Computed values

rutile-type BeF<sub>2</sub> was studied in PBE (remark: doubtful: it includes the strain energy of another functional's geometry), where its energy relative to the P3121 structure equals 314.4 meV/atom.
trigonal Se (P3221) was studied in LDA, where its energy relative to the P3121 structure equals 0.00 meV/atom.
the titanium oxide TiO<sub>2</sub> (Fd-3m) was studied in SevenNet-0 (machine-learned potential), where its energy relative to the P3121 structure equals 7.50 meV/atom.
Within PBE+D3(BJ), high quartz (SiO<sub>2</sub>) is found to have an energy relative to the P3121 structure of 33.20 meV/atom.
alpha-quartz GeO<sub>2</sub> (P3<sub>2</sub>21) was studied in MACE-MPA-0 (machine-learned potential), where its energy relative to the P3121 structure equals 0.00 meV/atom.
Within LDA, beta-FePO<sub>4</sub> (remark: not the ground state; doubtful: it includes the strain energy of another functional's geometry) is found to have an energy relative to the P3121 structure of 66.73 meV/atom.
Within PBE, AlPO<sub>4</sub> (I-4) is found to have an energy relative to the P3121 structure of -8.90 meV/atom.